compound  system  method  vibrational frequency of O in the fixed host (lowest of three modes) [cm⁻¹]  vibrational frequency of O in the fixed host (middle of three modes) [cm⁻¹]  vibrational frequency of O in the fixed host (highest of three modes) [cm⁻¹]
O adsorbed on Ru(10-11)  O areal density 1.5 nm⁻², minimum-energy site  rev-vdW-DF2  298  325  535